Simulation summary

- cadmium germanium nitride in R3m: DFT-PBEsol bulk modulus B 130 GPa